DFT results

LAK on r2SCAN geometries gives an O atom (bonded to 2 In and 1 Ga; 3.14 Å from the defect) at interstitial H (charge -1; as a hydroxyl; nearest metals Zn at 2.5 Å, In at 2.9 Å, Ga at 3.3 Å, Ga at 3.4 Å and Zn at 3.6 Å) in low-density a-InGaZnO4 (ρ = 4.75 g/cm³) (remark: such values missed their lab check; a learned potential made the glass; it may ionize in a larger cell; metals trap two of the electrons, and in HSE06 such forms are almost never as stable as charge +1) a ¹⁷O quadrupolar coupling constant C_Q of 4.40 MHz.